Formula; Symmetry; Theory; Total magnetic moment per atom [μ_B/atom]
Al₄CO₄ (aluminum tetraoxycarbide); #36; HSE; 0.00